Computed values

LuNiC2 [P4/nmm, No. 129], at the lattice parameters of ScNiC2 | PBEsol | DOS within ~0.2 eV of E_F: 0.400 states/eV per atom | isotropic shear modulus μ (Hill approximation): 130.1 GPa | Hill Young's modulus E_H: 334.0 GPa | second-order elastic constant C11: 407.1 GPa | second-order elastic constant C12: 217.2 GPa | second-order elastic constant C13: 139.2 GPa
Fe5Ge [P-3m1, No. 164], NSP calculation | r2SCAN | V/N: 10.8 Å³ per atom
Ni2CuSe6 [C2/m, No. 12], uniaxially strained by +1% along [010] | PBEsol (remark: doubtful: the k-mesh, or the interpolation on it, may be too coarse) | ⟨ε_⊥⟩: -0.456 %
FeAg3C6N6 [P-31m, No. 162] | r2SCAN | magnetic moment per atom: 0.06 μB/atom
TiZrPtS6 [P3m1, No. 156] | rev-vdW-DF2 | V/N: 20.0 Å³ per atom
Sr2Ni3O5 [Cmmm, No. 65] | r2SCAN | formation energy: -1.82 eV/atom
Sc4FeZn [P4/mmm, No. 123] | PBEsol | minimum optical phonon frequency ω_min at the Γ point (imaginary modes negative): 80.94 1/cm
BeAg2SnTe4 [P1, No. 1] | MACE-MPA-0 (machine-learned potential) | bulk modulus B_0: 39 GPa
TiTaCo4Pt2 [Pmm2, No. 25] | r2SCAN (remark: doubtful) | magnetic moment per atom: 0.35 μB/atom
Ca2OsBiO6 [R-3, No. 148], -3% (0001) biaxial strain | mBJ | largest single-site spin moment (m_max): 2.395 Bohr magnetons | median optical excitation energy: 6.229 eV
C6H8O2 [C2/c], at 8 GPa | PET-OMat-S+D3(BJ) (machine-learned potential) (remark: without LO-TO splitting) | highest Γ-point phonon frequency: 3191 1/cm
Ca2IrBiO6 [R-3, No. 148] | PBEsol | V/N: 13.3 Å³ per atom